Simulation summary

gas-phase dissociative ionization e⁻ + Co(CO)2(NO)(NMe3) → Co(CO)(NO)(NMe3)⁺ + CO + 2 e⁻; B2GP-PLYP-D3(BJ)//ωB97X-D3(BJ) (remark: not checked against measurements); thermodynamic threshold energy at 0 K 8.07 eV
gas-phase ion-pair formation e⁻ + MnCp(CO)2(CNMe) → MnCp(CO)(CNMe)⁻ + CO⁺ + e⁻, CNMe: methyl isocyanide; B2GP-PLYP-D3(BJ)//ωB97X-D3(BJ) (remark: not checked against measurements; the double hybrid and the other functionals disagree); thermodynamic threshold energy at 0 K 16.72 eV